At the r2SCAN+rVV10 level, the reaction O-H* + Si(OMe)4 + H2O → O-Si(OMe)3* + MeOH + H2O (first ligand exchange) on α-cristobalite SiO2(101) with 4.9 single silanols per nm² (1.63 nm² cell) shows a new Si-O bond length in the product of 1.62 angstrom.